DFT results

HSE06-D3(BJ)//r2SCAN+rVV10 gives the reaction N-H* + SiH3(NsBu2) → N-SiH3* + HNsBu2 (first ligand exchange; NsBu2 = di-sec-butylamido) on (0001) surface of β-Si$_{3}$N$_{4}$ covered with NH$_{2}$ (6.0 nm⁻²) and NH (6.0 nm⁻²) (slab area 1.50 nm² per cell) a theoretical E$_{gap}$ (thin slab, incl. surface states, before reaction) of 4.14 eV, a highest occupied level of the slab relative to the vacuum level before the reaction of -4.87 eV, a pre-reaction slab LUMO (vs. vacuum) of -0.73 eV, a theoretical thin-slab band gap including surface states at the transition state of 4.10 eV, a theoretical E$_{LUMO}$ − E$_{HOMO}$ of the thin slab after the step (surface states counted, any volatile product removed) of 4.34 eV and a highest occupied level of the slab relative to the vacuum level after the reaction and removal of any gaseous product of -5.15 eV.
r2SCAN+rVV10 gives the reaction I* + H* → HI(g) (recombinative desorption) at the two atoms of one dimer (Si-I and Si-H) on 2×1-reconstructed Si(001) with all other surface sites terminated by Cl (slab area 2.36 nm² per cell) (remark: its k-points omit Γ, so the gap may be too wide) a theoretical E$_{gap}$ (thin slab, incl. surface states, before reaction) of 1.84 eV and a theoretical E$_{LUMO}$ − E$_{HOMO}$ of the thin slab after the step (surface states counted, any volatile product removed) of 1.16 eV.
HSE06-D3(BJ)//r2SCAN+rVV10 predicts that the etch step CH3Cl(g) → CH3 (on 1 O) + Cl (on 1 Ge) (CH3Cl breaking its C-Cl bond) on clean rutile-type GeO$_{2}$(110) (supercell cross-section 1.07 nm²) (remark: sensitive to the slab's thickness) has a theoretical electronic gap of the starting thin slab model, counting surface states of 3.49 eV, a highest occupied level of the slab relative to the vacuum level before reaction of -9.17 eV, an E$_{LUMO}$ (slab, before reaction, vs. vacuum) of -5.68 eV, a theoretical band gap of the thin slab at the transition state, including surface states of 3.35 eV and a theoretical gap between the highest occupied and lowest unoccupied levels of the thin slab with adsorbed products, including surface states of 3.33 eV.
r2SCAN+rVV10 gives the etch step (*CH2)2(*O)SiF + HF(g) + H2O(g) → (*CH2)2SiF2 + *OH + H2O(g) (HF breaking the Si-O back bond, with H2O as the proton's relay; CH2 in place of two of the site's O neighbours) on low-cristobalite SiO$_{2}$(101) carrying 4.9 single silanol (≡Si–OH) sites per nm² (supercell cross-section 1.63 nm²) (remark: the saddle covers only a later part of the step) a theoretical band gap of the thin slab at the transition state, including surface states of 5.34 eV.
HSE06-D3(BJ)//r2SCAN+rVV10 gives the etch step (*C)2(*CH)CH + HF(g) → (*C)2(*CH)CF + H2(g) (HF replacing H) on diamond(100)-(2×1) with 1 H per dimer carbon (2 per dimer) (supercell cross-section 1.01 nm²) (remark: its k-points omit Γ, so the gap may be too wide) a theoretical electronic gap of the starting thin slab model, counting surface states of 4.62 eV, a highest occupied level of the slab relative to the vacuum level before reaction of -5.11 eV, an E$_{LUMO}$ (slab, before reaction, vs. vacuum) of -0.49 eV, a theoretical band gap of the thin slab at the transition state, including surface states of 2.90 eV, a theoretical post-step slab gap (thin slab, incl. surface states, free of gaseous products) of 4.62 eV and a highest occupied energy level of the slab relative to vacuum after the reaction step and removal of any gaseous product of -5.44 eV.
r2SCAN+rVV10 gives the etch step *Ga + *NH2 + HI(g) → *Ga-I + NH3(g) (HI turning NH2 into NH3) on NH$_{2}$/H-terminated GaN(10-10) (one NH$_{2}$ per surface Ga, one H per surface N) (supercell cross-section 0.99 nm²) a theoretical electronic gap of the starting thin slab model, counting surface states of 2.56 eV and a theoretical post-step slab gap (thin slab, incl. surface states, free of gaseous products) of 2.57 eV.
HSE06-D3(BJ)//r2SCAN+rVV10 predicts that the reaction O-H* + Ta(NtBu)(NMe2)3 → O-Ta(NtBu)(NMe2)2* + HNMe2 (first ligand exchange) on hydroxylated α-Al2O3(0001), with 15.3 bridging OH per nm² (1.37 nm² cell) (remark: other bonds change too) has a theoretical E$_{LUMO}$ − E$_{HOMO}$ of the thin slab after the step (surface states counted, any volatile product removed) of 4.82 eV, a highest occupied level of the slab relative to the vacuum level after the reaction and removal of any gaseous product of -5.64 eV and an energy of the slab's lowest unoccupied state relative to the vacuum level after reaction and removal of any gas-phase product of -0.82 eV.
HSE06-D3(BJ)//r2SCAN+rVV10 predicts that the etch step *PH2 + *PH → *P + PH3(g) (PH3 forming from PH2 and a neighbouring PH; once the site has reacted with 3 HCl) on bare GaP(110) (1.25 nm² cell) (remark: its k-points omit Γ, so the gap may be too wide) has a theoretical band gap of the thin slab at the transition state, including surface states of 2.25 eV.
HSE06-D3(BJ)//r2SCAN+rVV10 predicts that the etch step (*Ge)(*Si)(*SiH)GeH + H2O(g) → (*Ge)(*Si)GeH(OH) + *SiH2 (H2O breaking the Ge-Si dimer bond) on Si0.5Ge0.5(100)-(2×1), with one H on each dimer atom (at the Ge that starts bonded to H at 1.54, Si at 2.40, Si at 2.46 and Ge at 2.44 Å, whose 2.46 Å bond breaks, 1.22 nm² cell) (remark: its k-points omit Γ, so the gap may be too wide; one random arrangement of the alloy) has a theoretical electronic gap of the starting thin slab model, counting surface states of 2.07 eV, a highest occupied level of the slab relative to the vacuum level before reaction of -5.26 eV, an E$_{LUMO}$ (slab, before reaction, vs. vacuum) of -3.19 eV, a theoretical band gap of the thin slab at the transition state, including surface states of 2.00 eV and a theoretical gap between the highest occupied and lowest unoccupied levels of the thin slab with adsorbed products, including surface states of 2.14 eV.
HSE06-D3(BJ)//r2SCAN+rVV10 gives the reaction O-H* + O-Mg(C5H5)* → (O)2Mg* + CpH (later ligand exchange; following O-H* + MgCp2 → O-Mg(C5H5)* + CpH; the grafted Mg is bonded to two O and one OH of the surface) on hydroxylated m-HfO$_{2}$(001) with 7.6 bridging OH per nm² (slab area 1.06 nm² per cell) a theoretical E$_{gap}$ (thin slab, incl. surface states, before reaction) of 4.04 eV, a highest occupied level of the slab relative to the vacuum level before the reaction of -6.24 eV, a pre-reaction slab LUMO (vs. vacuum) of -2.20 eV, a theoretical thin-slab band gap including surface states at the transition state of 5.00 eV, a theoretical E$_{LUMO}$ − E$_{HOMO}$ of the thin slab after the step (surface states counted, any volatile product removed) of 4.88 eV and a highest occupied level of the slab relative to the vacuum level after the reaction and removal of any gaseous product of -7.00 eV.
r2SCAN+rVV10 predicts that the etch step *SbH2 + *SbH → *Sb + SbH3(g) (SbH3 forming from SbH2 and a neighbouring SbH; once the site has reacted with 3 HBr) on clean (110) facet of GaSb (supercell cross-section 1.58 nm²) (remark: its k-points omit Γ, so the gap may be too wide; the initial surface may have a lower form) has a theoretical electronic gap of the starting thin slab model, counting surface states of 1.31 eV.
r2SCAN+rVV10 gives the reaction SiH2Cl2(g) + H* → SiH2Cl* + HCl(g) (exchange with a surface group; the molecule's Si atom gives one of its own H atoms to the leaving group, and takes the surface's) at a surface Al atom on H-covered AlN(0001) (H on three top atoms in four, 1.00 nm² cell) (remark: its k-points omit Γ, so the gap may be too wide) a theoretical E$_{gap}$ (thin slab, incl. surface states, before reaction) of 4.03 eV.
HSE06-D3(BJ)//r2SCAN+rVV10 predicts that the etch step (*Ge)(*GeH)2GeBr + HBr(g) → (*Ge)(*GeH)GeBr2 + *GeH2 (HBr breaking the Ge-Ge chain bond) on H-terminated Ge(110) (one H per surface Ge atom) (supercell cross-section 1.36 nm²) (remark: its k-points omit Γ, so the gap may be too wide) has a theoretical electronic gap of the starting thin slab model, counting surface states of 2.46 eV, a highest occupied level of the slab relative to the vacuum level before reaction of -5.37 eV, an E$_{LUMO}$ (slab, before reaction, vs. vacuum) of -2.92 eV, a theoretical post-step slab gap (thin slab, incl. surface states, free of gaseous products) of 1.84 eV, a highest occupied energy level of the slab relative to vacuum after the reaction step and removal of any gaseous product of -5.57 eV and a slab LUMO energy vs. vacuum after reaction, with any gas-phase product removed of -3.73 eV.
HSE06-D3(BJ)//r2SCAN+rVV10 gives the etch step *Zn + *OH + HI(g) → *Zn-I + H2O(g) (HI turning OH into H2O) on hydroxylated wurtzite ZnO(10-10), with 3.0 terminal OH, 3.0 bridging OH and 3.0 H2O per nm² (supercell cross-section 1.34 nm²) a theoretical electronic gap of the starting thin slab model, counting surface states of 3.11 eV, a highest occupied level of the slab relative to the vacuum level before reaction of -6.80 eV, an E$_{LUMO}$ (slab, before reaction, vs. vacuum) of -3.69 eV, a theoretical post-step slab gap (thin slab, incl. surface states, free of gaseous products) of 3.10 eV, a highest occupied energy level of the slab relative to vacuum after the reaction step and removal of any gaseous product of -7.15 eV and a slab LUMO energy vs. vacuum after reaction, with any gas-phase product removed of -4.05 eV.
HSE06-D3(BJ)//r2SCAN+rVV10 predicts that the etch step (*NH)(*O)Si(OH)2 + H2O(g) → (*O)Si(OH)3 + *NH2 (H2O breaking the Si-N back bond; once the site has reacted with 1 H2O) on amorphous Si$_{2}$N$_{2}$O with 1.7 × 10¹⁴ NH$_{2}$/cm², 3.4 × 10¹⁴ OH/cm² and 3.4 × 10¹⁴ NH/cm² (Si center with bond distances of 1.62, 1.63 and 1.66 Å to O and 1.71 Å to N before reaction, 1.71 Å bond cleaved, 1.18 nm² simulation cell) (remark: its edge-sharing tetrahedra may be unusually reactive; one patch of a glass that a learned potential made; one site of one small amorphous model; the surface is metastable, as it has a lower form) has a theoretical gap between the highest occupied and lowest unoccupied levels of the thin slab with adsorbed products, including surface states of 5.17 eV.